Relaxed structures from a DFT study of the aqueous equilibrium [RuO(OH)4] + C2H4O2 ⇌ [RuO2(C2H3O2)(OH)(H2O)] + H2O; ligand, in any protonation state: acetate

They can include metastable forms and fragments. Learned potentials proposed many of the starting structures.

A dissolved species (2 C, 6 H, 6 O and 1 Ru atoms, triplet), relaxed in B3LYP-D4 in a continuum of water:
15
pbc="F F F"
Ru 0.727 -0.49 -1.047
O -0.405 1.624 1.22
C -0.996 0.534 1.194
C -2.118 0.206 2.14
O -0.706 -0.431 0.365
H -1.786 -0.598 2.816
H -2.397 1.09 2.726
H -2.984 -0.17 1.576
O -0.421 -0.872 -2.264
O 1.275 1.23 -0.674
O 1.45 -1.866 -0.324
O 2.228 -0.401 -2.555
H 3.115 -0.222 -2.193
H 0.708 1.589 0.089
H 2.311 -1.224 -3.071

A dissolved species (2 C, 6 H, 6 O and 1 Ru atoms, triplet), relaxed in B3LYP-D4 in a continuum of water:
15
pbc="F F F"
Ru -1.353 -0.094 -0.404
O 2.668 -1.035 -1.113
C 1.658 -0.487 -0.485
C 1.893 0.356 0.72
O 0.54 -0.713 -0.989
H 1.148 0.111 1.489
H 1.737 1.406 0.425
H 2.911 0.231 1.107
O -0.909 1.586 -0.499
O -1.984 -0.919 -1.801
O -1.226 -0.939 1.113
O -3.326 0.511 0.049
H 3.523 -0.842 -0.685
H -3.911 -0.248 0.229
H -3.369 1.075 0.842

A dissolved species (2 C, 6 H, 6 O and 1 Ru atoms, triplet), relaxed in B3LYP-D4 in a continuum of water:
15
pbc="F F F"
Ru 1.347 -0.239 -0.049
O -1.52 1.399 -0.057
C -1.624 0.181 0.161
C -2.952 -0.482 0.397
O -0.608 -0.636 0.218
H -2.972 -0.891 1.419
H -3.769 0.238 0.268
H -3.072 -1.325 -0.3
O 1.441 -1.315 -1.379
O 1.031 1.566 -0.255
O 1.744 -0.964 1.456
O 3.387 0.327 -0.271
H 4 -0.429 -0.316
H 0.028 1.722 -0.211
H 3.539 0.846 -1.082

A dissolved species (2 C, 6 H, 6 O and 1 Ru atoms, triplet), relaxed in B3LYP-D4 in a continuum of water:
15
pbc="F F F"
Ru 1.036 -0.836 -0.403
O -0.838 1.845 0.023
C -1.359 0.787 0.412
C -2.722 0.75 1.046
O -0.784 -0.38 0.326
H -2.613 0.451 2.1
H -3.199 1.735 0.989
H -3.345 -0.008 0.548
O 0.357 -1.913 -1.549
O 1.407 0.927 -0.796
O 1.489 -1.59 1.071
O 2.975 -1.209 -1.204
H 3.428 -0.378 -1.443
H 0.599 1.488 -0.54
H 3.569 -1.668 -0.581

A dissolved species (2 C, 6 H, 6 O and 1 Ru atoms, singlet), relaxed in B3LYP-D4 in a continuum of water:
15
pbc="F F F"
Ru -0.979 0.679 0.082
O 0.386 -1.332 -1.717
C 1.073 -1.142 -0.72
C 2.389 -1.816 -0.449
O 0.709 -0.304 0.243
H 2.663 -2.467 -1.287
H 3.167 -1.054 -0.289
H 2.309 -2.406 0.477
O -0.503 1.639 -1.214
O -0.574 1.473 1.736
O -1.982 -0.661 0.248
O -2.843 1.83 0.012
H 0.28 1.129 2.062
H -3.414 1.644 0.78
H -2.68 2.79 0.036

A dissolved species (2 C, 6 H, 6 O and 1 Ru atoms, singlet), relaxed in B3LYP-D4 in a continuum of water:
15
pbc="F F F"
Ru -1.778 0.117 -0.139
O 0.358 0.454 0.345
C 1.343 -0.303 0.281
C 2.706 0.143 0.685
O 1.258 -1.536 -0.151
H 3.149 -0.601 1.364
H 2.663 1.129 1.161
H 3.339 0.188 -0.217
O -1.28 -1.308 -0.937
O -3.598 0.055 -0.684
O -2.026 0.465 1.483
O -1.667 1.653 -1.225
H 0.331 -1.728 -0.452
H -4.041 -0.734 -0.325
H -0.758 2.005 -1.19

A dissolved species (2 C, 8 H, 7 O and 1 Ru atoms, singlet), relaxed in B3LYP-D4 in a continuum of water:
18
pbc="F F F"
Ru 1.058 0.487 -0.988
O -0.375 -0.749 -0.358
C -1.61 -0.472 0.008
C -2.422 -1.701 0.312
O -2.055 0.672 0.107
H -1.995 -2.195 1.199
H -3.467 -1.43 0.502
H -2.354 -2.411 -0.526
O 2.206 -0.945 -0.478
O 1.121 0.573 1.526
O 2.587 1.549 -0.73
O 0.122 2.062 -0.506
O 0.869 0.346 -2.604
H 1.653 -1.704 -0.212
H 1.945 0.154 1.822
H 1.199 1.5 1.802
H 2.31 2.481 -0.628
H -0.794 1.783 -0.248

A dissolved species with 12 outer waters (2 C, 30 H, 18 O and 1 Ru atoms, singlet), relaxed in B3LYP-D4 in a continuum of water:
51
pbc="F F F"
Ru -0.593 1.398 -0.928
O -2.274 3.657 -2.081
C -2.565 3.499 -0.892
C -3.602 4.313 -0.169
O -1.985 2.59 -0.143
H -4.039 5.064 -0.837
H -4.388 3.643 0.211
H -3.139 4.804 0.701
O 0.52 2.639 -1.138
O -0.458 0.576 0.762
O -1.681 0.606 -1.937
O 0.858 0.038 -1.621
H 1.028 0.125 -2.616
H -1.008 1.024 1.472
H 1.751 0.099 -1.146
O -1.595 1.594 2.947
H -0.845 1.34 3.542
H -2.351 1.069 3.249
O 1.158 0.057 -4.206
H 1.021 -0.912 -4.373
H 2.058 0.249 -4.511
O 1.846 -0.141 2.061
H 1.748 -1.121 2.158
H 1.037 0.122 1.562
O 0.275 -2.699 -1.639
H 0.458 -1.734 -1.596
H 1.064 -3.113 -1.21
O 0.679 0.929 4.347
H 0.564 0.226 5.004
H 1.181 0.51 3.607
O 0.611 -2.613 -4.38
H 1.363 -3.167 -4.642
H 0.5 -2.77 -3.409
O -1.044 -2.198 0.826
H -0.732 -2.487 -0.059
H -0.907 -1.227 0.808
O 3.133 0.145 -0.332
H 2.816 0.014 0.598
H 3.669 -0.637 -0.534
O 1.328 -2.83 2.072
H 1.246 -3.356 2.901
H 0.41 -2.686 1.73
O -3.497 5.533 -3.723
H -3.068 4.898 -3.105
H -3.199 6.405 -3.423
O 2.399 -3.788 -0.252
H 3.23 -3.32 -0.425
H 2.109 -3.48 0.644
O 1.23 -4.314 4.409
H 1.264 -3.745 5.194
H 0.415 -4.829 4.52

A dissolved species with 12 outer waters (2 C, 30 H, 18 O and 1 Ru atoms, singlet), relaxed in B3LYP-D4 in a continuum of water:
51
pbc="F F F"
Ru -0.516 2.086 0.519
O -2.989 3.338 -0.667
C -2.435 4.16 0.066
C -2.963 5.549 0.302
O -1.322 3.897 0.715
H -3.886 5.712 -0.267
H -3.153 5.688 1.377
H -2.2 6.285 0.005
O -0.134 2.3 -1.111
O 0.837 2.73 1.635
O -1.721 1.307 1.408
O 0.36 0.198 0.273
H 1.304 0.173 -0.054
H 1.502 2.013 1.858
H 0.236 -0.521 0.959
O 0.957 -0.624 3.996
H 0.6 -1.202 3.279
H 1.375 -1.229 4.628
O 3.766 -4.799 -0.228
H 4.517 -4.721 0.382
H 4.175 -4.891 -1.104
O 2.773 -0.097 -0.773
H 2.657 -0.044 -1.76
H 3.528 0.468 -0.553
O -0.501 -0.077 -2.808
H -0.452 -0.95 -2.336
H -0.281 0.593 -2.136
O -0.312 -2.547 -1.667
H 0.533 -2.634 -1.169
H -1.005 -2.668 -0.98
O 0.123 -1.958 1.77
H 0.831 -2.374 1.219
H -0.728 -2.307 1.411
O -2.142 -2.727 0.433
H -2.759 -1.948 0.356
H -2.695 -3.498 0.624
O 2.222 -0.007 -3.421
H 2.503 -0.803 -3.898
H 1.239 -0.075 -3.36
O 2.636 0.928 2.5
H 2.962 0.353 1.791
H 2.086 0.336 3.074
O 1.997 -2.683 -0.077
H 2.661 -3.408 -0.14
H 2.463 -1.846 -0.287
O -3.643 -0.507 0.242
H -3.519 -0.102 -0.653
H -3.123 0.085 0.816
O -3.145 0.847 -2.1
H -2.931 1.692 -1.656
H -2.289 0.506 -2.434

A dissolved species with 12 outer waters (2 C, 30 H, 18 O and 1 Ru atoms, triplet), relaxed in B3LYP-D4 in a continuum of water:
51
pbc="F F F"
Ru -0.163 -1.003 2.198
O -1.878 1.578 1.905
C -2.606 0.594 2.101
C -4.108 0.692 2.089
O -2.148 -0.612 2.289
H -4.554 0.01 2.824
H -4.427 1.725 2.271
H -4.455 0.383 1.088
O -0.455 -2.628 2.652
O -0.195 -0.5 0.409
O 0.22 0.012 3.524
O 1.85 -1.363 1.894
H 2.003 -1.945 1.067
H -1.113 -0.455 0.004
H 2.311 -0.469 1.716
O 2.288 -2.842 -0.18
H 2.965 -2.368 -0.726
H 1.493 -2.922 -0.757
O 0.044 -3.094 -1.8
H 0.108 -3.897 -2.339
H -0.737 -3.238 -1.203
O -2.133 -3.257 -0.153
H -1.802 -3.251 0.759
H -2.427 -2.336 -0.319
O 0.215 4.694 0.244
H -0.431 4.082 -0.191
H 0.898 4.854 -0.425
O -1.488 2.761 -0.716
H -1.698 2.341 0.141
H -0.789 2.189 -1.103
O -0.74 -0.795 -3.075
H -0.927 -0.918 -4.017
H -0.416 -1.669 -2.739
O 0.815 2.637 2.04
H 0.689 3.393 1.423
H -0.038 2.16 2.027
O 0.636 1.122 -1.618
H 0.53 0.597 -0.794
H 0.245 0.529 -2.299
O 2.902 0.967 1.475
H 3.107 1.067 0.517
H 2.152 1.593 1.649
O 4.197 -1.455 -1.575
H 4.242 -1.677 -2.517
H 3.917 -0.508 -1.545
O -2.461 -0.581 -0.954
H -2.026 -0.55 -1.839
H -3.07 0.171 -0.911
O 3.319 1.119 -1.279
H 2.365 1.19 -1.546
H 3.773 1.873 -1.685

A dissolved species with 12 outer waters (2 C, 30 H, 18 O and 1 Ru atoms, triplet), relaxed in B3LYP-D4 in a continuum of water:
51
pbc="F F F"
Ru 0.377 0.468 -1.802
O -2.395 1.74 -0.919
C -2.455 1.23 -2.041
C -3.722 1.217 -2.859
O -1.447 0.646 -2.636
H -4.013 0.175 -3.063
H -4.53 1.734 -2.327
H -3.539 1.704 -3.829
O 0.824 -0.56 -3.104
O 0.627 2.266 -1.951
O -0.223 -0.327 -0.398
O 2.339 0.312 -1.082
H 2.535 0.881 -0.282
H 0.987 2.811 -1.1
H 2.534 -0.627 -0.776
O 1.299 3.573 0.054
H 1.933 2.999 0.546
H 0.436 3.474 0.544
O -2.619 5.411 1.497
H -2.075 4.598 1.365
H -2.025 6.142 1.274
O -1.782 -2.693 -0.138
H -1.461 -3.309 -0.842
H -1.291 -1.862 -0.29
O 1.727 -2.601 2.207
H 0.861 -3.096 2.193
H 2.275 -3.029 2.883
O 0.903 -0.001 2.161
H 0.479 -0.077 1.281
H 1.239 -0.914 2.338
O 2.801 1.621 1.188
H 2.193 1.031 1.711
H 3.682 1.557 1.588
O -0.994 1.537 3.376
H -0.618 2.014 4.131
H -0.282 0.922 3.075
O -0.669 -3.805 2.074
H -1.116 -3.387 1.289
H -1.221 -3.57 2.835
O 2.833 -2.15 -0.236
H 3.779 -2.348 -0.17
H 2.453 -2.345 0.66
O -0.772 -4.463 -1.97
H -1.24 -4.485 -2.818
H 0.109 -4.053 -2.175
O -1.121 3.122 1.132
H -1.511 2.563 0.426
H -1.099 2.561 1.947
O 1.613 -3.243 -2.477
H 2.056 -2.973 -1.64
H 1.325 -2.389 -2.853

A dissolved species with 12 outer waters (2 C, 32 H, 19 O and 1 Ru atoms, singlet), relaxed in B3LYP-D4 in a continuum of water:
54
pbc="F F F"
Ru -0.245 -0.189 1.429
O -2.938 1.665 1.313
C -2.161 1.998 2.222
C -2.484 3.115 3.179
O -1.017 1.419 2.445
H -3.408 3.625 2.883
H -2.599 2.694 4.19
H -1.648 3.828 3.212
O 0.61 0.835 0.375
O 1.068 -0.418 2.797
O -1.499 -1.2 1.991
O 0.657 -1.844 0.536
H 0.99 -1.653 -0.398
H 1.004 0.283 3.489
H 0.039 -2.64 0.475
O -1.724 -0.058 -0.289
H -1.337 0.446 -1.07
H -2.376 0.555 0.133
O -2.361 -2.5 -1.511
H -2.225 -1.628 -1.078
H -1.664 -2.539 -2.204
O -5.397 2.86 0.83
H -5.224 3.567 0.191
H -4.512 2.472 1.015
O -0.251 -2.566 -3.343
H 0.549 -2.273 -2.839
H -0.002 -3.385 -3.798
O 1.721 -1.487 -1.825
H 2.618 -1.763 -1.51
H 1.817 -0.532 -2.071
O 3.503 -0.329 1.536
H 2.644 -0.394 2.026
H 4.188 -0.265 2.218
O 0.668 1.673 4.611
H 1.322 2.38 4.504
H -0.019 1.857 3.936
O 2.024 1.167 -2.377
H 2.519 1.392 -3.179
H 2.595 1.447 -1.613
O -0.78 1.23 -2.405
H 0.201 1.265 -2.382
H -0.999 0.695 -3.206
O 3.592 1.79 -0.245
H 3.259 2.572 0.219
H 3.536 1.059 0.417
O 4.088 -2.016 -0.582
H 4.182 -2.929 -0.27
H 3.887 -1.486 0.226
O -0.984 -3.885 0.353
H -0.566 -4.652 -0.067
H -1.574 -3.49 -0.345
O -1.4 -0.394 -4.551
H -0.957 -1.216 -4.229
H -0.931 -0.154 -5.364

A dissolved species with 12 outer waters (2 C, 32 H, 19 O and 1 Ru atoms, singlet), relaxed in B3LYP-D4 in a continuum of water:
54
pbc="F F F"
Ru -0.928 -0.143 1.457
O -3.794 1.412 1.327
C -3.1 1.719 2.306
C -3.566 2.715 3.337
O -1.919 1.227 2.559
H -4.539 3.138 3.055
H -3.646 2.213 4.313
H -2.82 3.517 3.439
O -0.348 1.021 0.364
O 0.425 -0.111 2.779
O -1.904 -1.432 2.019
O 0.262 -1.561 0.417
H 1.115 -1.107 0.116
H 0.378 0.727 3.294
H 0.517 -2.336 1.008
O -2.51 -0.303 -0.222
H -2.172 0.112 -1.057
H -3.162 0.33 0.175
O 4.323 -0.942 -2.212
H 3.687 -0.76 -1.48
H 4.4 -1.908 -2.248
O 2.858 0.164 -4.278
H 3.421 0.795 -4.75
H 3.449 -0.256 -3.604
O 1.036 2.504 3.525
H 1.592 2.662 4.303
H 1.671 2.372 2.781
O -1.478 0.54 -2.626
H -2.014 1.156 -3.149
H -1.478 -0.315 -3.132
O 2.352 -0.229 -0.411
H 1.893 0.3 -1.119
H 2.564 0.441 0.28
O 1.187 1.226 -2.375
H 0.239 0.996 -2.523
H 1.698 0.922 -3.163
O 2.683 1.973 1.321
H 2.375 2.559 0.579
H 3.604 2.228 1.478
O 0.675 -3.689 1.913
H 1.28 -4.338 1.522
H -0.234 -4.044 1.749
O -1.662 -2.849 -1.176
H -0.839 -2.488 -0.78
H -2.312 -2.171 -0.909
O 1.792 3.395 -0.82
H 0.971 3.875 -0.633
H 1.53 2.667 -1.436
O -1.431 -1.925 -3.764
H -0.556 -2.143 -4.12
H -1.474 -2.38 -2.887
O -1.978 -4.19 1.336
H -2.183 -3.323 1.739
H -1.931 -3.963 0.383
